Computed values

r2SCAN+rVV10//rev-vdW-DF2 predicts that the reaction Si3H8* → SiH3SiH2SiH2* + H* on Co/Si-terminated CoSi(100) precovered with 1.9 (EtCp) per nm² (1.56 nm² cell) (remark: the same calculation in rev-vdW-DF2 missed its lab check on clean surfaces' barriers; the barrier may be too low, as DFT didn't follow the whole path; the slab's lower magnetic state isn't used; the clean surface's cell may differ in width; the clean surface's value is doubtful) has a ΔΔE_TS (covered − clean, each vs. gas phase) of 0.82 eV.
RPBE predicts that GB diffusion of Be in the Σ5 (210)[001] symmetric tilt GB of fcc Rh (remark: the same calculation in r2SCAN missed its lab check) has a diffusion barrier of the Be interstitial or interstitialcy along [001] of 1.59 eV and a diffusion barrier of the Be interstitial or interstitialcy along [1-20] of 2.16 eV.
binary-encounter-Bethe (BEB) theory on G0W0 levels//ωB97X-D3(BJ) gives gaseous As(OH) (name: hydroxoarsenic) (remark: not checked against measurements) a total electron-impact ionization cross section Q_ion(10 eV) of 0.256 Å², a total electron-impact ionization cross section Q_ion(12 eV) of 0.700 Å², a total electron-impact ionization cross section Q_ion(15 eV) of 1.50 Å², a total electron-impact ionization cross section Q_ion(20 eV) of 2.80 Å², a total electron-impact ionization cross section Q_ion(30 eV) of 4.55 Å² and a total electron-impact ionization cross section Q_ion(50 eV) of 5.84 Å².
r2SCAN+rVV10 predicts that a free-standing (001) slab of polar orthorhombic (Pca21) ZrO2 with 3 cation layers (polar axis c, bare) (remark: not checked against measurements; it may have no barrier to the lower form; only metastable; the k-mesh can miss a band edge) has an electron affinity of the P+ face measured from the bulk E_C of 1.91 eV and a bulk-referenced electron affinity (negative polarization face) of 4.16 eV.
r2SCAN+rVV10 with HSE06 band edges predicts that the point defect Te_{Sb} in ordered AlSb0.75As0.25 [P-43m, No. 215] (an ordered alloy, in the growth that favours it most, with chemical potentials relative to the elements of -0.88 eV for Te and -0.48 eV for Sb) (remark: not checked against measurements) has a defect formation energy of the +1 charge state for E_F at the valence band edge of -0.59 eV, a defect formation energy of the -1 charge state for E_F at the valence band edge of 2.98 eV and an energy of defect formation with the Fermi level at the gap centre of 0.12 eV.
r2SCAN on r2SCAN+rVV10 geometries gives a surface Ga atom (bonded to 5 O; 1.7 Å below the adsorbate-free surface's top heavy atom) beside reacted AlEt3 (split into C4H10Al (on Ga and O) and C2H5 (on Ga)) on bare β-Ga2O3 (010) surface (coverage 0.73 per nm²) (remark: the surface is metastable, as it has a lower form; other products may be lower) an initial-state Bader charge of Ga (no core hole) of 1.94 e and a Bader atomic charge q(Ga) in the core-hole final state, hole charge counted of 2.32 e.
PBEsol on HSE06 geometries gives S_{O}–Nb_{Hf} in monoclinic HfO2 (charge 0, spin 1/2, on the O site with 3 Hf at a mean 2.08 Å, about C1 symmetry, nucleus: Hf with 7 O at 2.04 to 2.23 Å, 3.49 Å from the atom with the most spin) an atomic spin population (Voronoi partitioning) of 0.007 electrons.
HSE06 on r2SCAN geometries predicts that an O atom (bonded to 1 Ga and 2 Zn; 3.28 Å from the defect) at an O vacancy holding two H (charge +2; as one H on metal and a hydroxyl; the missing O was bonded to 2 Ga and 1 Zn; nearest metals Zn at 1.7 Å, Ga at 1.8 Å, Ga at 3.0 Å, Ga at 3.1 Å and Ga at 3.6 Å) in amorphous Ga-Zn oxide (Ga:Zn = 1:1) (remark: such values missed their lab check; a learned potential made the glass; includes a lasting rearrangement of the glass) has an oxygen-17 quadrupolar coupling C_Q of 4.30 MHz.
r2SCAN+rVV10 gives the reaction In-O + CH3OH → In-OCH3 + H-O of one molecule with one In-O bond in In2O3 with an amorphous structure (at one 2.05 Å bond picked as typical, with the attacked In bonded to 6 O, and the leaving O to 3 In at angles of 102° and 130° to the bond, in the product) (remark: a learned potential made the glass; other bonds change too; the molecule falls apart with no barrier; the attacked bond doesn't fully break) a d(In–O) between the attacked and leaving atoms of 2.12 Å, a distance between the attacked In and the O of the molecule of 2.36 Å, an O(molecule)–H(transferred) distance of 1.84 Å and a distance between the leaving O and the transferred H of 0.98 Å.
r2SCAN+rVV10 on rev-vdW-DF2 geometries predicts that an ordered monolayer of the phosphonic acid C11H23O3P (R-PO(OH)2 → RPO3H* + ½ H2, R = undec-10-enyl) on bare Cu(100) surface (remark: this kind of calculation missed its lab check; at one density or more, a proton has passed between the heads, so the equation gives their average form) has a packing density with the lowest energy per molecule among 3.94, 4.51 and 5.26 of 4.51 molecules/nm².
hybrid DFT (HSE06) predicts that the point defect N_{O} in trigonal YOF (remark: not checked against measurements) has a ZPL energy for electron capture by the 0 charge state of 4.14 eV, a reorganization energy for electron capture by the q = 0 defect of 1.40 eV, an avg. phonon energy (e⁻ capture at q = 0) of 49 meV, a lower bound to the Huang-Rhys S factor for electron capture at a centre in charge state 0 of 28.6, a classical barrier for electron capture by multiphonon emission at a center of charge 0 of 1.34 eV and an emission peak energy for radiative electron capture in charge state 0 of 2.74 eV.
r2SCAN + one-dimensional multiphonon theory with HSE06 coupling predicts that Fe on Y's site in cubic Y2O3 [Ia-3] (on the Y site with 6 O neighbours at a mean 2.28 Å, net spin 4 μB at charge +1 and 5 μB at charge 0) (remark: other routes probably dominate; such values missed their lab check badly, and real capture can be far faster) has an electron capture cross section by direct multiphonon emission at 300 K for the defect in charge state +1 of 2.2e-24 cm².
DFT (r2SCAN) predicts that layered hexagonal (held flat) AlN with Li on 4.17% of the cation sites and P on 4.17% of the cation sites (stress-free, one quasi-random Al44Li2P2N48 cell) (remark: not checked against measurements) has a relative energy (wurtzite phase = 0) of 231.0 meV per formula unit.
HSE06 ΔSCF gives a Ga atom (bonded to 3 N at 1.95 to 2.00 Å; 1.9 Å from the defect's centre; 6.3 Å into the GaN from the interface at the Ga face (0001) of GaN) at an N vacancy (charge 0; spin moment 1 μB; 6.2 Å into the GaN from the interface at the N face (000-1) of GaN) in a stack of pseudomorphic Al0.25Ga0.75N/GaN(0001) (remark: atoms' shifts narrowly missed their lab check; one small model of the interface; the alloy is an ordered stand-in; the mean of any spin-split line; includes a move of the unpaired electrons, which photoemission may not show) a Ga 2p core-level shift relative to the same atom in the defect-free structure of -0.24 eV.
r2SCAN ΔSCF gives H_{i}–H_{i} in rhombohedral LaAlO3 (charge +2, atom: Al with 6 O at 1.82 to 2.03 Å, 2.0 Å from the defect) (remark: such values missed their lab check, which had only other elements) a ΔE_B(Al 2p) relative to the perfect crystal of 0.49 eV, an initial-state component of the aluminum 2p XPS chemical shift, referenced to the defect-free host of 0.48 eV and a final-state contribution to the Al 2p core-level shift relative to the perfect crystal of 0.01 eV.
r2SCAN+rVV10 gives initially clean NiAl(110) after adsorption of 8.7 N atoms per nm² (0.92 nm² cell) (remark: a rebuilt layer, which a real surface needn't reach; from a provisional projection) a ⟨ICOHP⟩ of intact Al–Ni back bonds, before modification, surface Al sites taking up 2 added N of -1.36 eV and a final-state average ICOHP of the unbroken back bonds to Ni of surface Al atoms having 2 added N neighbors of -1.52 eV.